Simulation summary

Formula; Space group; Method; Bulk modulus [GPa]
tetragonal Ag2HgSnS4; I-42m; PET-OMat-S (machine-learned potential); 50
cubic RbLiSO4; F-43m; DFT (PBEsol); 42
monoclinic PtPdTl; C2/m; DFT (PBEsol); 165
tetragonal ordered K0.75Rb0.25SrBi; I4mm; DFT (PBEsol); 15
rhombohedral SrIrCuZn; R3m; DFT (PBEsol); 72
cubic MgScAuCu; F-43m; MACE-MPA-0 (machine-learned potential); 73
tetragonal ZnPtAl5; P4/mmm; MACE-MPA-0 (machine-learned potential); 93
ZnCd3SeTe3; R3m; SevenNet-0 (machine-learned potential); 34
monoclinic In3P2Sb; Cm; PET-OMAD-S (machine-learned potential); 54
Cs2AcLaSe4; P2/m; SevenNet-l3i5 (machine-learned potential); 27
Zr2AlIn; I4/mmm; DFT (PBEsol); 108
tetragonal Sc4Zr2In2ON; I4/mmm; MACE-MPA-0 (machine-learned potential); 102